Computed values

Q: What does DFT (r2SCAN) give for the (11-20) surface of LaPtAs (space group P-6m2) (10.8 Å film)?
A: The work function φ is 3.6 eV.

Task: estimate the hybrid DFT (HSE06) result for Zr3RuAl3Ge2 (zirconium ruthenium aluminum germanide) (space group P31m).
Answer: near-Fermi-level density of states (DOS, window half-width ≈ 0.4 eV) 0.389 states/eV per atom

Task: estimate the DFT (r2SCAN) result for a Cd atom occupying a Sn lattice site (site 1 of 2) in Pd12AgSn3 intermetallic (space group P4/mmm) (1 out of 6).
Answer: near-Fermi-level density of states (DOS, window half-width ≈ 0.4 eV) 0.701 states/eV per atom

Task: estimate the N12-SX result for the (010) surface plane of CuBSe2 (space group Pna21) (film thickness 3.7 Å).
Answer: calculated electronic band gap 2.1 eV